| Crystal | Symmetry | System | Functional | Remark | Result |
|---|---|---|---|---|---|
| Al₄InP₅ | Cm, monoclinic | Alᵢ⁰ defect, 30-atom cell | HSE06 | - | computed HOMO-LUMO gap 0.000 eV |
| Al₂CrMnO₄Cl₄ | Fmm2, orthorhombic | atomically thin sheet, 1 layer | r2SCAN+rVV10 | doubtful | valence band maximum below the vacuum level 6.6 eV |